First-principles data

## Zr2CdN in No. 63
r2SCAN+D3(BJ)+SOC results
DOS within ~0.2 eV of EF: 0.466 states/eV per atom

## SrAlSi in Cmcm, on the lattice of CaAlSi
optB86b-vdW results
DOS within ~0.2 eV of EF: 0.506 states/eV per atom

## YRuZnSi2 in No. 119
DFT-r2SCAN results
DOS within ~0.2 eV of EF: 0.642 states/eV per atom
directionally averaged bare plasma frequency: 3.757 eV
intraband plasma energy for polarisation parallel to the basal plane: 3.490 eV
intraband plasma frequency ωp (E ∥ c): 4.241 eV
⟨ρλ⟩ (orientational average): 13.51 10⁻¹⁶ Ω m²
basal-plane resistivity scaling figure of merit (ρ0λ): 14.42 10⁻¹⁶ Ω m²

## MnSeF in P3m1
DFT-r2SCAN results
DOS within ~0.2 eV of EF: 0.326 states/eV per atom
⟨vF⟩: 3.198 10⁵ m/s
spin polarization near the Fermi level: 100 %
maximum spin magnetic moment on a single atom: 4.038 Bohr magnetons